Task: estimate the DFT (r2SCAN) result for Ba2Cu6S5 (space group P-4m2).
Answer: formation energy from the elements -0.78 eV/atom

Task: estimate the DFT (r2SCAN) result for BaHg2 (space group P6/mmm).
Answer: formation energy from the elements -0.58 eV/atom

Task: estimate the DFT (r2SCAN) result for NaLaW2O8 (space group I4/m).
Answer: formation energy from the elements -2.69 eV/atom

Task: estimate the DFT-PBE result for LaSbTe (space group Pnma).
Answer: formation energy from the elements -1.28 eV/atom